Computed values

Q: What does PBEsol give for TiV₂Si₂C₅ (space group P3m1) (keeping the TiNb₂Si₂C₅ lattice)?
A: The density of states within about 0.2 eV of the Fermi level is 0.535 states/eV per atom.

Task: estimate the LDA result for Hf2TiSe3Te3 (space group P3m1).
Answer: density of states within about 0.2 eV of the Fermi level 0.302 states/eV per atom

Task: estimate the PBEsol result for BaIr2Si2 (space group I4/mmm).
Answer: density of states within about 0.2 eV of the Fermi level 0.257 states/eV per atom, Drude plasma energy (mean over directions) 3.491 eV, Drude plasma energy (in the basal plane) 2.906 eV, Drude plasma energy (along c) 4.435 eV, resistivity times mean free path, ρλ (mean over directions) 26.47 10⁻¹⁶ Ω m² and resistivity times mean free path, ρλ (in the basal plane) 33.55 10⁻¹⁶ Ω m²

Q: What does HSE06 give for Ta₂V₂CN (space group Imm2)?
A: The density of states within about 0.2 eV of the Fermi level is 0.562 states/eV per atom.